Computed values

N vacancy near the interface of SiO2 on Si3N4 (model 2), interface 2, depth 4.9 Å into a-Si3N4, 3 silicon neighbors | HISS (remark: one site in one model; the glass itself may hold the carrier; not converged with the cell's size; the same calculation in HSE06 missed its lab check) | thermodynamic charge-state transition energy (-1/-3) measured from the valence band top of amorphous Si3N4: 4.29 eV